We ran optB86b-vdW on r2SCAN geometries on Rh migration by the vacancy mechanism in Ru2Al3 in I4/mmm (on Ru's site, paired with a vacancy of Ru) (remark: not checked against measurements; an upper bound; activation energies built on it missed their lab check) and found that its migration barrier within the (001) plane is 3.11 eV, its upper bound on the migration barrier for three-dimensional diffusion is 6.45 eV and its peak energy of the highest impurity–vacancy exchange step, measured from the most strongly bound impurity–vacancy pair is 2.87 eV. We ran r2SCAN-D4//ωB97X-D3(BJ) on the product complex of the gas-phase protolysis RuCp2 + CH3C(O)OH → Ru(CH3C(O)O)Cp + CpH (singlet) (remark: not checked against measurements) and found that its relative enthalpy ΔH at 298 K (isolated reactants taken as zero) is 68.8 kJ mol⁻¹. We ran HSE06 on r2SCAN geometries on a Zn atom (bonded to 4 O at 1.87 to 2.23 Å) in amorphous oxide with a metal composition of In:Ga:Zn = 2:1:2 (defect-free, quenched sample 5) (remark: such values missed their lab check; a learned potential made the glass) and found that its electric quadrupole interaction constant C_Q(⁶⁷Zn) is 31.6 MHz. When WCl5 adsorbed on bare Pt(111) (coverage 0.94 per nm², intact) is calculated with r2SCAN+rVV10 (remark: the program warned about an electronic state), the distortion energy of the surface on adsorption is 0.30 eV, the deformation energy of the adsorbate is 2.90 eV, the interaction energy between the distorted adsorbate and distorted surface is -6.15 eV, the nonlocal vdW term of the adsorption energy is -0.99 eV, the change in zero-point vibrational energy on adsorption is 0.02 eV and the maximum harmonic frequency of the adsorbate is 354 cm-1. We ran binary-encounter-Bethe (BEB) theory on G0W0 levels//ωB97X-D3(BJ) on gaseous PCl2(hmds) (name: (bis(trimethylsilyl)amino)dichlorophosphine) (remark: not checked against measurements) and found that its total cross section for ionization by electron impact at 10 eV is 0.144 Å², its total cross section for ionization by electron impact at 12 eV is 1.25 Å², its total cross section for ionization by electron impact at 15 eV is 5.39 Å², its total cross section for ionization by electron impact at 20 eV is 14.7 Å², its total cross section for ionization by electron impact at 30 eV is 27.4 Å² and its total cross section for ionization by electron impact at 50 eV is 36.9 Å². When O_i in the interfacial region of HfO2 on Si(001) (0.7 Å into the Si from interface 1, the upper (001) face of Si against HfO2, bonded to 2 Hf + 1 Si at charge 0, bonded to 3 Hf at charge -2, Fermi level at the VBM of Si, against O2 molecules) is calculated with r²SCAN (remark: one site in one model; includes a wider rearrangement of the stack; not converged with the cell's size; its depth differs with its charge; not checked against measurements), the E^f (q = -2) is -1.76 eV. We ran r2SCAN+rVV10//rev-vdW-DF2 on Br_ad on the Si-terminated TaSi2(10-12) slab already carrying 3.9 Cl adatoms per nm² (1.53 nm² cell) (remark: the same calculation in rev-vdW-DF2 missed its lab check on clean surfaces) and found that its adsorption energy E_ads (negative = bound) is -3.23 eV and its weakening of adsorption relative to the clean surface (positive if weaker) is 0.05 eV. When the Pt interstitial in rhombohedral YOF in R-3m, #166 is calculated with r²SCAN, the distance between Pt and its nearest neighbor O in the +4 charge state is 2.07 angstrom, the distance between Pt and its nearest neighbor O in the +3 charge state is 2.08 angstrom, the distance between Pt and its nearest neighbor O in the +2 charge state is 2.07 angstrom and the distance between Pt and its nearest neighbor O in the 0 charge state is 2.07 angstrom. We ran r²SCAN on the P-4m2 phase of InAlP2 with silicon substituted for 6.25% of its aluminum atoms (6.8×10²⁰ dopants per cm³) (ordered alloy, periodic array of neutral dopants, at the undoped r2SCAN lattice, no spin-orbit coupling) (remark: not checked against measurements; the sampled k-points may miss some valleys) and found that its height of the Fermi level above the conduction band bottom is 0.215 eV. When the reaction Ni(iPr-dad)2* → Ni(iPr-dad)* + iPr-dad* on Ni/Si-terminated NiSi(111) precovered with 2.6 Si per nm² (1.54 nm² cell, iPr-dad: 1,4-diisopropyl-1,4-diazabutadiene) is calculated with harmonic transition-state theory on RPBE//rev-vdW-DF2 (remark: the saddle has no imaginary mode on a rigid slab; the surface itself rearranges; DFT didn't follow the whole path; may be too fast, as any rise to the separated fragments isn't counted; the reactant is unbound in this method, so this means little), the lg(k_fwd/s⁻¹) at 200 °C is 5.1, the lg(k_fwd/s⁻¹) at 300 °C is 6.4 and the lg(k_fwd/s⁻¹) at 400 °C is 7.3. We ran r²SCAN on a Ga atom (bonded to 4 O; 3.16 Å from the defect) at an O vacancy holding one H (charge +1; as H on metal; the missing O was bonded to 2 Ga and 1 Zn; nearest metals Ga at 1.8 Å, Zn at 2.1 Å, Ga at 2.7 Å, Ga at 3.6 Å and Ga at 3.6 Å) in amorphous Ga-Zn oxide (Ga:Zn = 2:1) (remark: such values missed their lab check; a learned potential made the glass; the sign means little, as η is near 1) and found that its ⁷¹Ga C_Q is -17.6 MHz and its EFG asymmetry parameter η is 0.93. We ran G0W0@ωB97X-D3(BJ)//ωB97X-D3(BJ) on gaseous SiPhF2 (name: difluoro(phenyl)silicon) (remark: not checked against measurements) and found that its vertical ionization energy from occupied level 7 (counted from the HOMO, degenerate levels as one) is 13.1 eV, its vertical ionization energy from occupied level 8 (counted from the HOMO, degenerate levels as one) is 14.3 eV, its vertical ionization energy from occupied level 9 (counted from the HOMO, degenerate levels as one) is 15.1 eV, its vertical ionization energy from occupied level 10 (counted from the HOMO, degenerate levels as one) is 15.2 eV, its vertical ionization energy from occupied level 11 (counted from the HOMO, degenerate levels as one) is 15.2 eV and its vertical ionization energy from occupied level 12 (counted from the HOMO, degenerate levels as one) is 15.5 eV. We ran r²SCAN on interstitial H near the interface of Al2O3 on 4H-SiC(0001) (5.1 Å into the 4H-SiC from interface 2, the C face, (000-1), of 4H-SiC against Al2O3, bonded to 1 C + 1 Si at charge +1, bonded to 3 Si at charge -1) (remark: one site in one model; a metastable level in HSE06; the same calculation in HSE06 missed its lab check) and found that its ε(+1/0) − E_VBM, 4H-SiC is 1.76 eV and its ε(0/-1) − E_VBM, 4H-SiC is 0.94 eV. We ran r²SCAN on a C self-interstitial complexed with the H interstitial in C in Fd-3m, #227 (charge 0, Cs symmetry, local vibrational mode: the 6th highest of 7, an asymmetric C-C-C stretch) and found that its proportion of the vibrational mode's kinetic energy localised on the carbon of the defect is 0.48, its fraction of the mode's kinetic energy on one C atom 1.43 Å from the defect C atom is 0.26, its fraction of the mode's kinetic energy on one C atom 1.44 Å from the defect C atom is 0.20, its proportion of the vibrational mode's kinetic energy localised on the hydrogen of the defect is 0.02 and its angular deviation from ⟨110⟩ of the motion of the carbon atom in the defect is 1 °. When HCOO(ad) on a Mo(110) slab preloaded with 2.3 C5H4Et groups per nm² (1.75 nm² cell) is calculated with r2SCAN+rVV10//rev-vdW-DF2 (remark: the same calculation in rev-vdW-DF2 missed its lab check on clean surfaces; the clean surface's cell may differ in width), the weakening of adsorption relative to the clean surface (positive if weaker) is 0.02 eV. We ran DD-r2SCAN on Hf-site Ca complexed with the H interstitial in monoclinic HfO2 in P21/c, #14 (net spin 1 μB at charge -2 and 0 μB at charge -3, in a metastable form at charge -2) (remark: one charge is never the lowest (negative U); the pair isn't bound at some charges) and found that its (2-/3-) level relative to the valence band maximum is 3.51 eV and its (2-/3-) level's depth below the conduction band minimum is 3.07 eV. We ran PBEsol (partly with r2SCAN force constants) + T-matrix and Boltzmann transport on interstitial C in zinc-blende GaAs in F-43m (neutral, 2 unpaired electrons, 1e20 defects/cm³) (remark: the same calculation in r2SCAN missed its lab check; leaves out scattering by the defect's spin or reorientation; from a small supercell, whose images affect the defect strongly) and found that its lattice thermal conductivity suppression (1 − κL/κL,0) at 300 K is 42 % and its 300 K thermal resistivity rise due to defects is 20 m K/kW. When an N atom (bonded to 2 C and Hf, and to Ta of the surface; N-C 1.47 to 1.49 Å, N-Hf 2.28 Å, N-surface Ta 2.32 Å; one of 2 alike) of intact adsorbed Hf(NEtMe)4 on bare, distorted (100) surface of cubic TaN (coverage 0.65 per nm²) is calculated with r2SCAN ΔSCF on r2SCAN+rVV10 geometries (remark: not checked against measurements; the thin slab distorts; the surface is metastable, as it has a lower form; the slab is probably too thin, so it may be 0.4 eV off), the initial-state part of the N 1s shift (relative to N bonded to 2 C and Hf in gaseous Hf(NEtMe)4, after adding the adsorbate-free surface's work function) is 1.58 eV. We ran ωB97M-V/SMD//B3LYP-D4 on the H3PO4-aided aqueous reaction of water with the SiO2 model cluster Si(OSiH3)(OH)F-OSiH3 that breaks the Si–O bond (3 further explicit waters, etchant at 1 mol/L, associative path) (remark: this method missed its lab check) and found that its free energy of adduct intermediate IM3 with respect to the isolated reactants at 25 °C is 54.8 kJ mol⁻¹. When Pca2₁ Hf0.5Zr0.5O2:N (3.12% anion-site substitution, 1.56% of O sites vacant for charge compensation) ((111) film at +2% biaxial strain, one quasi-random Hf16Zr16O61N2 cell) is calculated with PBEsol (remark: not checked against measurements), the mean static dielectric constant at fixed strain is 26.8, the out-of-plane static relative permittivity of the film, strain-clamped is 24.8, the orientationally averaged ε∞ is 5.40, the clamped static relative permittivity along a (long axis) is 23.0, the b-axis static k value at fixed strain is 28.5 and the clamped static relative permittivity along the polar axis c is 28.9. We ran PBEsol ΔSCF on HSE06 geometries on a Si atom (bonded to 3 O at 1.63 to 1.70 Å and 1 Si at 2.40 Å; 1.3 Å from the defect's centre; 0.7 Å into the amorphous SiO2 from the interface) at an O vacancy (charge 0; 1.9 Å into the amorphous SiO2 from the interface) in a stack of Hf0.5Zr0.5O2 (orthorhombic, (100) orientation) on SiO2 (amorphous) (remark: atoms' shifts narrowly missed their lab check; one small model of the interface; the alloy is an ordered stand-in; the frozen core made Si's shifts 12% too large in test molecules) and found that its ΔBE(Si 2p) vs. the interior mean of defect-free amorphous SiO2 is -0.60 eV, its initial-state contribution to the Si 2p core-level shift relative to the mean line position inside defect-free amorphous SiO2 is 0.29 eV and its core-hole screening part of the silicon 2p XPS peak shift from the mean position inside the defect-free amorphous SiO2 layer is -0.89 eV. When the gas-phase ligand-exchange reaction Hf(CH3)2I2 + Al(CH3)3 → Hf(CH3)3I + Al(CH3)2I is calculated with CCSD(T)//ωB97X-D3(BJ) (remark: not checked against measurements), the enthalpy change from reactants to products at 298 K is 33.2 kJ mol⁻¹. When Cl occupying the oxygen site in amorphous 1:1:4 In-Ga-Zn oxide (at an O site originally bonded to Zn at 1.91 Å, Zn at 1.92 Å, In at 2.08 Å) is calculated with r²SCAN (remark: a learned potential made the glass; not checked against measurements; one site in one model; one of its charges may have a lower form; includes a lasting rearrangement of the glass), the (+/-) level's depth below the conduction band minimum is -0.94 eV. When an MFM capacitor at V = 0 (film: Pca21 Hf0.5Zr0.5O2 (001), both electrodes: W (110)) (8 cation planes thick, ordered alloy, bcc W strained to fit the film, abrupt single-domain model, polarization counted from cubic fluorite, polarized from bottom to top, with one added O atom in the bottom electrode, one per 79 Å², neutral cell) is calculated with PBEsol with a finer k-mesh on r2SCAN+rVV10 geometries (remark: not checked against measurements; the added atom left the layer that it was put in), the uncorrected formation energy of the extra O referenced to O2 at 0 K is -0.91 eV.